tungsten monocarbide (space group P-6m2), WC-type structure, under a constant hydrostatic tension of 2 GPa, in tension along [0001], other stresses relaxed, stress and strain counted from the hydrostatic state by DFT (r2SCAN) (remark: past the first instability in r2SCAN) -> shortest interatomic distance d(W–C) at the highest stress for pairs that were neighbours before straining 2.43 Å, maximum W–C bond length at peak stress (bonds as defined in the unstrained crystal) 2.43 Å